First-principles data

PBEsol on HSE06 geometries run on m-hafnium oxide, In-Cu pair (In_Hf–Cuᵢ), charge +1, spin 1/2, about C1 symmetry, nucleus: Hf with 7 O at 2.04 to 2.25 Å, 3.78 Å from the atom with the most spin (remark: hardly checked against measurements for such a metal; the isotropic part lacks core polarization) finished: Hf-177 isotropic HFCC = 2.91 MHz, ¹⁷⁷Hf anisotropic hyperfine parameter b (A∥ = a + 2b) = 0.96 MHz